Crystal & Symmetry & System & Theory & Remark & Result \\
\hline
aluminum & Fm$\bar{3}$m & randomly distributed substitutional Mg on Al sites, N$_{defects}$/N$_{sites}$ = 12.0/100 & r²SCAN on PBEsol geometries & - & rough share of the projected density of states at the Fermi level (on Al) 91 %; rough share of the projected density of states at the Fermi level (on Mg) 9 % \\
nickel monosilicide & Pnma & randomly distributed substitutional Ru on Ni sites, defect-to-lattice-site ratio 12.0:100, corresponding to 24% of the nickel positions & r²SCAN on PBEsol geometries & a cell changed shape, which a film might not allow & rough share of the projected density of states at the Fermi level (on Ni) 58 %; rough share of the projected density of states at the Fermi level (on Si) 13 %; rough share of the projected density of states at the Fermi level (on Ru) 29 % \\